Calculated properties

## cubic Rb2PdI6
PBE results
net magnetization: 0.00 μB per atom

## Sr3CaS4 in R-3m
r2SCAN+rVV10 results
calculated smallest direct gap: 3.36 eV

## YUPb6 in P4/mmm
r2SCAN results
largest local moment: 2.80 μB
net magnetization: 0.00 T
modulus of the electron spin polarization P(EF): 0.0 %
energy of the lowest non-ferromagnetic order relative to the ferromagnetic state: -28 meV per magnetic atom

## Li3BaMg in Cm
r2SCAN results
volume: 30.3 Å3/atom

## K2SeBr6 in P-3
optB86b-vdW results
calculated smallest direct gap: 1.69 eV

## LiEuZn3O5 in R3m
the free ion's multiplets results
free-ion μ_eff of the f ion at room temperature: 3.1 μB

## hexagonal CsVCl3
PBE results
net magnetization: 0.00 μB per atom

## BaCdI4 in I41/a
HSE06 results
calculated smallest direct gap: 3.60 eV